DFT results

We ran r²SCAN on MgZrSc5Sn in No. 38 and found that its mean density of states in a window of roughly ±0.4 eV centred on E_F is 1.279 states/eV per atom, its G_VRH is 37.37 GPa, its polycrystalline Young's modulus (Hill) is 94.09 GPa, its ΔH_mix relative to MgZr6Sn (P-6m2) and MgSc6Sn (P-6m2) is 14.48 meV atom⁻¹, its polycrystalline Poisson's ratio ν (Hill average) is 0.259 and its longitudinal sound speed in the polycrystalline material is 5.288 km s⁻¹. When the (100) surface of MnAu6Ag2 in C2/m (8.6 Å film) is calculated with HSE, the mean density of states in a window of roughly ±0.2 eV centred on E_F is 0.251 states/eV per atom and the max. atomic spin moment m_s is 4.578 μB. When a substitutional cadmium impurity at the aluminum site in aluminum niobate (AlNbO4) in No. 109 (1 in 6) is calculated with r²SCAN (remark: doubtful), the substitution energy E_sub is 7.16 eV. We ran PET-MAD-S 1.6 (machine-learned potential) on the (10-10) facet of Y3RhGa3Sn2 in No. 189 (18.6 Å film) and found that its surface energy σ is 1.01 J m⁻². We ran r²SCAN on HfTeSe4 in No. 12 and found that its m_h* (harmonic average over directions) is 0.186 m₀. We ran GGA-PBEsol on O substituting for N (site 1 of 3) in Zr7C2N5 in P-1 (1 in 10) and found that its substitution energy E_sub is -1.64 eV. We ran r²SCAN on F substituting for O (site 1 of 2) in CaZn2TeO6 in R3 (1 in 24) (remark: doubtful) and found that its calculated width of the largest electronic gap close to E_F is 1.297 eV. We ran r²SCAN on Sn substituting for Si in Fe13Si2 in P-1 (1 in 4) and found that its a is 4.075 Å, its b-axis length is 6.451 Å, its unit-cell edge length c is 7.403 Å, its ⟨d⟩ from the doped site to its 8 NNs is 2.591 Å and its ΔV_atom/V_atom is 3.003 %. When the (11-20) facet of MgHg2Zn2Te5 in No. 160 (4.5 Å film) is calculated with AM05, the calculated band-gap energy is 2.26 eV. We ran vdW-DF-cx on neutral interstitial titanium in Ti3SiO8 in No. 8 (36-atom cell, from the pure elements) (remark: doubtful: it includes the strain energy of another functional's geometry) and found that its defect formation enthalpy ΔH_f is -0.54 eV. We ran HSE on Al2Ga4NP3As2 in No. 6 and found that its calculated band-gap energy is 0.32 eV. We ran N12 on a neutral missing scandium atom (site 2 of 2) in Sc2GeSe4 in No. 160 (28-atom cell, from the pure elements) (remark: doubtful: it includes the strain energy of another functional's geometry) and found that its defect formation enthalpy ΔH_f is 3.75 eV.